Simulation summary

The etch step (*O)2SiCl2 + HCl(g) + H2O(g) → (*O)SiCl3 + *OH + H2O(g) (HCl breaking the Si-O back bond, with H2O as the proton's relay) on (0001) face of alpha-quartz SiO<sub>2</sub> bearing 9.7 geminal silanols per square nanometer (1.44 nm² surface cell) was studied in rev-vdW-DF2//r2SCAN+rVV10 (remark: r2SCAN+rVV10 missed its lab check on barriers; a lower path may exist; a proton is already shared or passed in the adsorbed state), where its reaction barrier measured from the adsorbed initial state equals 2.11 eV.
The etch step (*Ge)2(*GeH)GeCl + HF(g) → (*Ge)2GeClF + *GeH2 (HF breaking the Ge-Ge dimer bond) on (100) germanium with a 2×1 dimer reconstruction and every dimer atom singly H-terminated (1.28 nm² surface cell) was studied in rev-vdW-DF2//r2SCAN+rVV10 (remark: r2SCAN+rVV10 missed its lab check on barriers), where its reaction barrier measured from the adsorbed initial state equals 1.36 eV, its TS energy relative to isolated reactants equals 1.01 eV and its E<sub>a</sub>,rev equals 1.36 eV.